First-principles data

* Ca2Zr3O8 (space group C2/m), oxygen vacancy, site 4i at 0.4 0 0.57: DD-RSH-CAM (remark: further charges may be stable) (2+/+) CTL above the VBM 4.62 eV, (2+/+) CTL below the CBM 2.40 eV, (+/0) CTL above the VBM 5.54 eV, donor ionization energy (+/0) 1.47 eV
* bixbyite In2O3 (space group Ia-3), Mo on In's site next to Sn on In's site: HSE06 binding energy Eb for Mo(In)^{3+} + Sn(In)^{+} → (Mo(In)-Sn(In))^{4+} (energy released on pairing) -1.01 eV, binding energy Eb for Mo(In)^{2+} + Sn(In)^{+} → (Mo(In)-Sn(In))^{3+} (energy released on pairing) -0.66 eV, binding energy Eb for Mo(In)^{+} + Sn(In)^{+} → (Mo(In)-Sn(In))^{2+} (energy released on pairing) -0.39 eV